DFT-HSE06 run on TiVO4 in Pmn21, #31, on the lattice of TiMnO4 finished: magnetic moment = 0.17 μ_B/atom